Compound, Symmetry, Theory, Enthalpy of formation [eV atom⁻¹]
Hf2GeN, P63/mmc, SevenNet-l3i5 (machine-learned potential), -1.3